First-principles data

rev-vdW-DF2 run on Ti2Sn3S10 (C2/m, No. 12) finished: volume = 21.8 A^3/atom
PET-OMat-S (machine-learned potential) run on In3Ga2N4As (Imm2, No. 44) finished: volume = 16.4 A^3/atom